Zr4PtGa (I422) by PET-OMat-S (machine-learned potential) (remark: without LO-TO splitting) -> highest phonon wavenumber at q = 0 (without LO–TO splitting) 228 cm-1
(10-10)-oriented AuBi surface (P63/mmc), 7.9 Å film by HSEsol -> electron work function 3.94 eV
ZrTa2Ge6 (C222) by DFT (PBEsol) -> ΔEf -0.45 eV per atom
PdTe (palladium monotelluride) (R-3m), selenium on the tellurium site, 1 in 14 by hybrid DFT (HSE06) -> density of states N(E) averaged over approximately EF ± 0.4 eV 0.418 states/eV per atom
RbH2SeI (Pmma), sodium on the rubidium site, 1 in 8 by DFT (r2SCAN) -> substitutional energy 0.72 eV
Cu2SiSSe2 (Cmc21) by optB86b-vdW -> calculated largest eigenvalue gap in the neighborhood of the Fermi level 0.750 eV, calculated energy of the lowest unoccupied state relative to the highest occupied state 0.750 eV
(10-11)-oriented Y2Pd4Sn surface (R-3m), 11.6 Å film by DFT (r2SCAN) -> specific surface energy 1.33 J m-2
Gd7RuI12 (R-3), lanthanum on the gadolinium site (6-fold site), 1 in 14 by DFT (r2SCAN) -> net spin magnetic moment per cell 97 μB, maximum spin magnetic moment on a single atom 7.324 μB